At the level of a mean-field microkinetic model on r2SCAN+rVV10//rev-vdW-DF2 (worse than guessing on published processes), thermal atomic layer deposition of Ni on Ni(111) using Ni(iPr-dad)2 followed by HI and then H2 (doses: 10 Pa for 2 s then 100 Pa for 10 s then 100 Pa for 10 s, with 5 s purges, iPr-dad: 1,4-diisopropyl-1,4-diazabutadiene) (remark: this model missed its lab check; the model has no sink for the precursor's carbon, so any that stays limits growth; no growth of Ni, with solid C favoured; that may be false, as this functional puts deposition too far uphill) shows a net Ni deposition per ALD cycle at 100 °C of 0.00 atoms/nm² and a net Ni deposition per ALD cycle at 200 °C of 0.12 atoms/nm².